Simulation summary

| Crystal | Space group | Functional | Cell volume per atom [Å³/atom] |
|---|---|---|---|
| W4V4Ti3ScB8C4 | Pmm2 | r2SCAN meta-GGA | 10 |
| Ta6CN2 | P312 | rev-vdW-DF2 | 13 |